Simulation summary

1. monoclinic Bi2Zn2Mn3In4Te8 (C2, no. 5): r2SCAN+rVV10 modulus of elasticity in shear 16 GPa, Young's modulus (Y) 41 GPa
2. ScCoPdIn (F-43m): r²SCAN modulus of elasticity in shear 61 GPa, Young's modulus (Y) 157 GPa
3. monoclinic Cs12GaGe4NbS18 (Cm, no. 8): r2SCAN+rVV10 modulus of elasticity in shear 8 GPa, Young's modulus (Y) 20 GPa
4. orthorhombic silver aluminum telluride (AgAlTe2) (Pmc2_1, no. 26): r²SCAN modulus of elasticity in shear 17 GPa, Young's modulus (Y) 45 GPa
5. hexagonal V12Mo3C14 (P6_3/mcm, no. 193): r²SCAN modulus of elasticity in shear 219 GPa, Young's modulus (Y) 527 GPa
6. TaMn2B4 (Immm): r²SCAN modulus of elasticity in shear 217 GPa, Young's modulus (Y) 511 GPa
7. cubic AuBe (P2_13, no. 198): r²SCAN modulus of elasticity in shear 49 GPa, Young's modulus (Y) 134 GPa
8. rhombohedral MnFeIn2O6 (R3m, no. 160): r2SCAN+U modulus of elasticity in shear 67 GPa, Young's modulus (Y) 178 GPa